DFT results

Nb3PtO8 in #8 by HSE -> computed energy band gap 0.00 eV
TiNi in P4/nmm by HSE -> computed energy band gap 0.00 eV [experiment: TiNi (phase not stated): band gap 0 eV (metallic, no gap)]